Calculated properties

| Compound | Space group | Functional | Compression modulus [GPa] |
|---|---|---|---|
| Lu₄S | R3̄m | MACE-MPA-0 (machine-learned potential) | 57 |
| WP₄ | C2/c | PET-MAD-S 1.6 (machine-learned potential) | 140 |
| Ni₂CuAl | Pmmm | MACE-MPA-0 (machine-learned potential) | 160 |
| Ca4P2IBr | P2/m | PBEsol+SOC | 37 |
| Ag₂GeSeTe | P2₁/m | DFT (PBEsol) | 44 |
| Cu₄HfTe₄ | I4̄2m | DFT (PBEsol) | 62 |
| Y₆Zn₃AlGa₂ | Immm | SevenNet-l3i5 (machine-learned potential) | 64 |
| LiTaN₂ | I4̄2d | DFT (PBEsol) | 79 |
| Sr₂MgSb₂ | Cmc2₁ | PET-MAD-S 1.6 (machine-learned potential) | 32 |
| Sc₆InN₇ | R3̄ | DFT (PBEsol) | 207 |
| Rb₃AgI₂ | Immm | DFT (PBEsol) | 10 |
| V₅Pt | Cmmm | DFT (PBEsol) | 224 |
| LaInSe₂ | Pmn2₁ | DFT (PBEsol) | 59 |
| Mg2Sn4Te2SSe3 | Cm | DFT (PBEsol) | 51 |
| AlMo₄ | I4/m | PET-MAD-S 1.6 (machine-learned potential) | 191 |
| Ba₄Zn₂Bi₃P | Cm | DFT (PBEsol) | 34 |
| InGeTe₃ | R3̄ | rVV10 | 27 |
| Ti3TaNb2Mo3Al3 | Cmm2 | PET-OMAD-S (machine-learned potential) | 154 |
| ordered Hf₀.₅Zr₁.₅PtN | P3m1 | DFT (PBEsol) | 199 |
| Sc₅InN₆ | P2/m | MACE-MPA-0 (machine-learned potential) | 188 |
| LiGaSeS | I212121 | SevenNet-l3i5+D3(BJ) (machine-learned potential) | 43 |
| ZrWSn₂Se₈ | C2/m | DFT (PBEsol) | 30 |
| Pt₄Pd₆LiZn | I4/mmm | MACE-MPA-0 (machine-learned potential) | 164 |
| RbCsGaF₅ | Pmmm | DFT (PBEsol) | 25 |
| CsK₂TlCl₄ | P2/m | MACE-MPA-0 (machine-learned potential) | 17 |
| SrAg₂S₂ | I4/mmm | PET-OMAD-S+D3(BJ) (machine-learned potential) | 76 |
| Be₂Cd₃SSe₄ | Imm2 | DFT (PBEsol) | 60 |
| GaAlNP | P222₁ | PET-OMAD-S (machine-learned potential) | 117 |
| CuZr₂Sb₃ | P4̄m2 | r2SCAN meta-GGA | 97 |
| RhClBr₂ | C2/m | rVV10 | 26 |
| ordered Ca₂Al₁.₅Ga₀.₅O₅ | C2/m | DFT (PBEsol) | 137 |
| KNaLi2Be4Sb2P2 | Cm | PET-OMAD-S (machine-learned potential) | 44 |